At the ωB97X-D3(BJ) level, gaseous GaEtCl (name: chloro(ethyl)gallium) shows a central atom–ligand distance d(Ga–C) of 2.014 Å, a gallium–chlorine distance of 2.183 Å and a bond angle ∠(C–Ga–Cl) of 114 °.

At the ωB97X-D3(BJ) level, gaseous GaMe2(NCO)⁻ (doublet, anion of: (isocyanato)dimethylgallium) shows a central atom–ligand distance d(Ga–C) of 2.023 Å, a gallium–nitrogen distance of 1.984 Å, an angle C-Ga-C of 114 ° and a bond angle ∠(C–Ga–N) of 104 °.

At the ωB97X-D3(BJ) level, the ligand redistribution Ga(C$_{2}$H$_{5}$)$_{3}$(g) + Si$_{2}$H$_{6}$(g) → GaH(C$_{2}$H$_{5}$)$_{2}$(g) + CH$_{3}$CH$_{2}$SiH$_{2}$SiH$_{3}$(g) shows a reacting Ga-C bond length in reactant 1 of 1.98 Å, a Mayer bond order of the reacting Ga-C bond in the first reactant of 1.01, a net charge on the Ga atom in reactant 1 by Hirshfeld partitioning of 0.50 e, a reacting Si-H bond distance in reactant 2 of 1.49 Å, a BO_Mayer(Si–H) of the reacting bond in reactant 2 of 0.95 and a second reactant's Hirshfeld charge on the reaction-site silicon atom of 0.2 e.

According to ωB97X-D3(BJ), gaseous GaMe(OSiMe3)⁺ (singlet, cation of: methyl(trimethylsiloxo)gallium) has a central atom–ligand distance d(Ga–C) of 1.900 Å, a gallium–oxygen distance of 1.662 Å and a bond angle ∠(C–Ga–O) of 180 °.

At the PBE0-D3(BJ) level, gaseous GaMe2(OAc) shows a coordination bond length Ga-C, central atom to ligand of 1.944 Å, a coordination bond length Ga-O, central atom to ligand of 2.033 Å, an intrinsic atomic orbital partial charge on the central gallium of 1.05 e and a q$_{Bader}$(Ga), central atom of 1.51 e.

According to PBE0-D3(BJ), gaseous GaMe2(OEt) has a coordination bond length Ga-C, central atom to ligand of 1.953 Å, a coordination bond length Ga-O, central atom to ligand of 1.793 Å, an intrinsic atomic orbital partial charge on the central gallium of 1.03 e and a q$_{Bader}$(Ga), central atom of 1.47 e.

According to ωB97X-D3(BJ), gaseous GaMe(SiMe3)⁻ (singlet, anion of: methyl(trimethylsilyl)gallium) has a central atom–ligand distance d(Ga–C) of 2.093 Å, a gallium–silicon distance of 2.533 Å and a bond angle ∠(C–Ga–Si) of 91 °.